crystal  system  functional  remark  F binding energy E_b (free-atom reference, E_F at the GaN VBM, positive = bound) [eV]  E_bind(F) (isolated-atom reference, exothermic positive, E_F at midgap of GaN) [eV]
V_O–F complex near the Al2SiO5/GaN(0001) interface  1.1 Å into amorphous Al2SiO5 from interface 2 (N face, (000-1), of GaN)  r2SCAN  one site in one model; a lower structure may be missing; not checked against measurements  4.44  5.62